Computed values

With rev-vdW-DF2, we obtain for Mo(N(CH3)2)4 adsorbed on Mo(110) precovered with 9.1 CO per nm² (A = 1.75 nm²) a net Bader charge on the adsorbate of 1.41 e, a work function change on adsorption of -2.28 eV and a highest harmonic wavenumber of the adsorbate of 3087 cm-1.